Within r²SCAN (on a learned potential's structures, which DFT didn't relax again where its forces were small, with any size correction from that potential's own relaxations), CuTaS3 [No. 62] is found to have a 3D Cu vacancy migration barrier of 1.34 eV.
Cu(NH3)Cl [No. 199] was studied in r²SCAN+rVV10 (on a learned potential's structures, which DFT didn't relax again where its forces were small, with any size correction from that potential's own relaxations), where its 3D Cu vacancy migration barrier equals 0.39 eV.